Simulation summary

ZnO in P63mc, wurtzite structure, under a constant hydrostatic pressure of 8 GPa, in tension along [0001], other stresses relaxed, stress and strain counted from the hydrostatic state by DFT (r2SCAN) => separation of the zinc–oxygen neighbours most extended by the load at 25% applied tensile strain 2.426 Å